DFT results

Q: What does r2SCAN+rVV10 give for InNaTe$_2$ (space group I4/mcm) (remark: without LO-TO splitting)?
A: The ω$_{max}$(Γ) is 194 cm^-1.